DFT results

Q: What does DFT-r2SCAN give for N6ScTi4 (Cmcm)?
A: The formation energy is -1.8 eV atom⁻¹.

Q: What does DFT-r2SCAN give for As2BaSn (C2/c)?
A: The density ρ is 5.27 g/cc, the energy above the convex hull of competing phases is -3 meV atom⁻¹ and the E_coh per atom is 3.54 eV atom⁻¹.

Q: What does DFT-r2SCAN give for FeReSiV (F-43m)?
A: The density ρ is 10.91 g/cc, the energy above the convex hull of competing phases is 73 meV atom⁻¹ and the E_coh per atom is 5.72 eV atom⁻¹.

Task: estimate the DFT-r2SCAN result for the (0001) face of Ac4O5Te (P-3m1).
Answer: specific surface energy 0.7 J m-2